one additional S atom incorporated in an amorphous Ta₂N matrix (in one cell, at the most stable site, with nearby atoms Ta 2.38, Ta 2.39, Ta 2.41, Ta 2.47, Ta 2.53, Ta 2.62, Ta 2.93 Å away) was studied in DFT-r2SCAN (remark: a most stable site has a host atom moved to another place, and a lower one may have been missed; a learned potential made the glass), where its sulfur vibrational wavenumber in the fixed host (lowest of three modes) equals 249 1/cm, its S vibrational frequency (host atoms fixed, middle of three modes) equals 358 1/cm and its ν_max of the three S modes (host fixed) equals 452 1/cm. Within rev-vdW-DF2, the transition state for diffusion of S into the N-terminated ε-TaN(10-11) surface (1.2 S atoms/nm², between the most stable surface site and the most stable site 2.15–4.3 Å below the surface) (remark: rough, as the saddle is mainly a motion of other atoms; the saddle leads to a state with a displaced host atom) is found to have a S local-mode frequency, lower of two normal to the migration path, host frozen of 437 1/cm and a larger of the two sulfur normal-mode frequencies transverse to the reaction path with the host immobilized of 527 1/cm.